First-principles data

Within SCC-DFTB (tight binding), a (0001)-oriented surface of 4H-silver (7.1 Å film) is found to have a density of states within about 0.2 eV of the Fermi energy of 0.370 states/eV per atom.
A (100)-oriented surface of TiNiSi (P4/nmm) (9.0 Å film) was studied in DFT (LDA), where its density of states within about 0.2 eV of the Fermi energy equals 0.940 states/eV per atom.